Computed values

Sc2InAlO6 [R3, no. 146], neutral O vacancy (site 1 of 2), supercell size: 40 atoms, reference: pure elements / SevenNet-l3i5 (machine-learned potential) / formation energy 5.7 eV
BiSbTe3 [C2/m, no. 12], Te-site I (next to 3 Sb), substituted fraction x = 1/18 / PBE+D3(BJ) / calculated gap between filled and empty levels 0.000 eV
rock-salt barium telluride [Fm-3m, no. 225], (110) face, film 9.8 angstroms in thickness / DFT-PBEsol / surface energy 0.5 J/m2
Co2RuNi2Si10 [Imm2, no. 44] / DFT-PBE / mean distance from Ru to its 8 nearest neighbours 2.431 Å
InN [F-43m], (110) surface, 5.3 Å film / PET-OMAD-S+D3(BJ) (machine-learned potential) / surface energy 1.8 J/m2
chromium tantalate [Cmmm, no. 65], neutral Cr on the Ta site, 24-atom simulation cell / DFT-PBEsol / density of states within about 0.4 eV of the Fermi level 0.227 states/eV per atom / spin polarisation near the Fermi level 99.72 % / net spin moment of the cell 13 μB / largest spin moment on one atom 2.545 μB
CdCl2, In substituting for Cd in a sheet, 25% In / DFT-PBE (remark: doubtful: the moment doesn't fit the electron count, so bands are partly filled on this k-mesh) / net spin moment of the cell 0.875 μB / largest spin moment on one atom 0.330 μB
Mg2CdZnTe4 [P3m1, no. 156], neutral Zn vacancy, supercell size: 32 atoms, reference: pure elements / DFT-PBEsol (remark: doubtful) / formation energy 2.4 eV
gallium selenide, neutral Se on the Ga site in a sheet, 36-atom simulation cell / WC (remark: doubtful) / work function 4.9 eV
Ca2Cl3Br [P-6m2], (11-20) surface, 4.7 Å film / DFT-PBEsol / surface energy 0.1 J/m2
Nb2O5 [Pmmn], (010) surface, 19.3 Å film / DFT-PBE / ionization energy 5.8 eV; vs experimental value: Nb2O5 (phase not stated): ionisation energy 7.79 eV
InAlN2 [P3m1, no. 156] / PBEsol+D3 / calculated smallest direct gap 1.025 eV; vs experimental value: Al0.5In0.5N (alloy, wurtzite, P63mc): optical gap 2.56 eV (film, sputtered on sapphire, degenerate n-type 10^20-10^21 cm-3, Burstein-Moss shifted)
GaBP2 [P3m1], (11-20) surface, 3.5 Å film / HSE06@PBE / calculated band gap 2.0 eV
SnSi4C5 [R3m], neutral Sn vacancy, 40-atom cell / DFT-r2SCAN (remark: doubtful: the moment doesn't fit the electron count, so bands are partly filled on this k-mesh) / net spin moment of the cell 1.125 μB / largest spin moment on one atom 0.383 μB
alpha-cobalt, (0001) face, film 10.1 angstroms in thickness / WC / density of states within about 0.2 eV of the Fermi level 0.994 states/eV per atom / spin polarisation near the Fermi level -67.84 % / largest spin moment on one atom 1.742 μB
CdRh2O4 [Fd-3m, no. 227] / DFT-PBEsol (remark: doubtful) / static dielectric constant 13